Simulation summary

MnNiSb2 (P-3m1) | HSE12 (remark: not the ground state) | total magnetic moment per atom: 1.28 μB per atom
OsHBr2Cl4 (C2/m), -2% biaxial strain in the (100) plane | r2SCAN+D3(BJ) | total magnetic moment per atom: 0.38 μB per atom
RhCo5Ni4 (P3m1), -0.75% biaxial strain in the (0001) plane | DFT-r2SCAN | total magnetic moment per atom: 1.25 μB per atom
CsVAs2O7 (C2), (010) biaxial strain, ε∥ = +4.5%, ε⊥ = 0 | DFT-HSE06 | total magnetic moment per atom: 0.18 μB per atom
MoIr2Co (Ama2), uniaxial [100] strain of +3% | DFT-r2SCAN | total magnetic moment per atom: 0.35 μB per atom
ZnMn2CrO6 (R3), +1.5% biaxial strain in the (0001) plane, other dimensions held | DFT-r2SCAN | total magnetic moment per atom: 0.40 μB per atom
manganese sulfide (P63/mmc) | DFT (LDA) (remark: not the ground state) | total magnetic moment per atom: 1.06 μB per atom
Eu2H3Cl (P-3m1), +1.6% biaxial strain in the (0001) plane | DFT-r2SCAN | total magnetic moment per atom: 2.33 μB per atom
Co2Ni2GeSi (P4mm) | HISS | total magnetic moment per atom: 0.60 μB per atom
Co2AlSi (Fm-3m), spins ferromagnetic | OFR2 | total magnetic moment per atom: 0.30 μB per atom
Fe2Co5Ni (I4/mmm), -3% uniaxial strain along [001] | DFT-HSE06 (remark: doubtful: the cells may be in different spin or electronic states, so their differences needn't come from the stated change) | total magnetic moment per atom: 2.02 μB per atom
UPt (Cmcm), (001) biaxial strain, ε∥ = +3.6%, ε⊥ = 0 | PBEsol+SOC (remark: doubtful: a label or description may not fit the structure that was computed) | total magnetic moment per atom: 0.47 μB per atom [observed: unstrained UPt (CrB type, Cmcm): saturation moment per atom = 0.1 μB (approximate, magnetization)]
Mn2Fe3Ni5 (P4/mmm) | DFT-PBEsol | total magnetic moment per atom: 1.28 μB per atom
Sr2RhFeSn2 (P-4m2) | DFT-r2SCAN (remark: not the ground state) | total magnetic moment per atom: 0.48 μB per atom
CaRuPb2O6 (R-3) | DFT-PBEsol | total magnetic moment per atom: 0.14 μB per atom
neptunium tribromide (P63/m) | PBEsol+U+SOC | total magnetic moment per atom: 0.91 μB per atom
barium vanadium sulfide (Pm-3m) | DFT (LDA) (remark: doubtful) | total magnetic moment per atom: 0.07 μB per atom
WFe2Ni (P4/mmm) | DFT-PBEsol | total magnetic moment per atom: 0.41 μB per atom
Mn2GeCl6 (C2/m), ↑↓↑↓ spin order | optB86b-vdW+U | total magnetic moment per atom: 0.00 μB per atom
Sr3IrO6 (Fm-3m) | DFT-HSE06 | total magnetic moment per atom: 0.30 μB per atom
InCrFBrCl (Pmm2), ↑↓↑↓ spin stacking of (001) planes | DFT-HSE06 | total magnetic moment per atom: 0.00 μB per atom
MnFe8Pd3 (Pmmm) | DFT-r2SCAN | total magnetic moment per atom: 2.38 μB per atom
VWS3Se (P3m1), P = 8 GPa | DFT (LDA) | total magnetic moment per atom: 0.00 μB per atom
CrRh2Pb (I4/mmm), biaxial ε∥ = +2%, (001) plane | LDA (VWN) | total magnetic moment per atom: 0.00 μB per atom